optB86b-vdW predicts that Cr2CoGa (Fm-3m) has a D(E) averaged from about 0.2 eV below to about 0.2 eV above EF of 1.218 states/eV per atom, a ⟨vF⟩ of 1.831 10⁵ m/s, a spin polarization near the Fermi level of 32.44 % and a maximum local spin moment of 2.078 μB.
DFT (PBEsol) predicts that GeBiInTe4 (I-4m2) (2 GPa) (remark: doubtful) has a D(E) averaged from about 0.2 eV below to about 0.2 eV above EF of 0.287 states/eV per atom.